According to r2SCAN+rVV10//rev-vdW-DF2, Mo(cyclo[CCHCHCHCH]) adsorbed on Mo(321) (remark: the same calculation in rev-vdW-DF2 missed its lab check) has an E_form (ref. Mo(s), CH4(g), H2(g)) of 4.59 eV. At the r2SCAN+rVV10 level, Ce-doped tetragonal HfO2 (P42/nmc) with 6.25% of the cation sites substituted (epitaxially strained to the (001) plane of the polar phase at -3% biaxial strain, in its own lowest-energy orientation, single Hf30Ce2O64 SQS) shows a calculated density of 10.567 g/cc and an effective frequency of the polar phonons of 188 cm⁻¹.